Simulation summary

Task: estimate the DFT (PBEsol) result for C_i^{×} in monoclinic Be4HfTi3Si4 (P2/m) (24-atom supercell, referenced to the pure elements).
Answer: formation energy 1.55 eV

Q: What does DFT (PBEsol) give for O_i^{×} in tetragonal Zr2SiGeO8 (I-4) (24-atom supercell, referenced to the pure elements)?
A: The formation energy is 2.10 eV.

Task: estimate the PBE+rVV10L result for Se_S^{×} in trigonal TaMoSSe3 (P3m1) (24-atom supercell, referenced to the pure elements) (remark: doubtful: it includes the strain energy of another functional's geometry).
Answer: formation energy 0.36 eV

Task: estimate the MACE-MPA-0 (machine-learned potential) result for Si_i^{×} in α-ThSi2-type LaSi2 (supercell size: 30 atoms, chemical potential limit: La-rich).
Answer: formation energy 4.29 eV

Q: What does MACE-MPA-0 (machine-learned potential) give for V_Zn^{×} in ZnTe (supercell size: 32 atoms, chemical potential limit: Te-rich)?
A: The formation energy is 0.67 eV.

Q: What does r2SCAN meta-GGA give for Ga_Pd^{×} in cubic Pd3Ga7 (Im-3m) (supercell size: 40 atoms, chemical potential limit: Ga-rich)?
A: The formation energy is 0.37 eV.

Task: estimate the r²SCAN+D4 result for V_Ga^{×} (site 3 of 3) in rhombohedral ordered Ga1.5Al0.5O3 (R3) (40-atom supercell, referenced to the pure elements) (remark: doubtful: it includes the strain energy of another functional's geometry).
Answer: formation energy 9.87 eV

Task: estimate the SevenNet-0 (machine-learned potential) result for V_O^{×} (6-fold site) in hexagonal La2O3 (supercell size: 30 atoms, chemical potential limit: O-rich).
Answer: formation energy 5.99 eV